Calculated properties

r2SCAN run on melt-quenched amorphous InGaZnO4 (quench rate 270 K/ps), O atom (bonded to 2 In, 1 Ga and 1 Zn; 3.53 Å from the defect) at an O vacancy holding one H (charge -1; as H on metal; the missing O was bonded to 1 In and 3 Zn; nearest metals In at 1.6 Å, In at 1.8 Å, Zn at 2.0 Å, Zn at 3.6 Å and In at 3.9 Å) (remark: such values missed their lab check; a learned potential made the glass; metals trap two of the electrons, and in HSE06 such forms are almost never as stable as charge +1; includes a lasting rearrangement of the glass) finished: ¹⁷O NMR quadrupolar coupling parameter C_Q = -3.69 MHz, quadrupolar asymmetry = 0.40